Simulation summary

| crystal | symmetry | system | functional | result |
|---|---|---|---|---|
| Li5Nb2O8 | P1 | start: HSE06 | DFT (HSE06) | HSE06 starting-point band gap for G0W0 2.42 eV |
| rhombohedral Mg3SbP | R3m, rhombohedral | - | r²SCAN+rVV10 | magnetic moment per atom 0.00 μB per atom |
| tetragonal AgAuTe | I4122, tetragonal | - | r²SCAN+rVV10 | calculated band gap 0.43 eV |
| orthorhombic Sc3MgSi | Cmcm, orthorhombic | - | DFT-r2SCAN | density 2.83 g/cm3; E_hull (compound itself excluded from the hull) 155 meV atom⁻¹; cohesive energy per atom 3.99 eV atom⁻¹; D(E_F) 0.80 per eV per atom |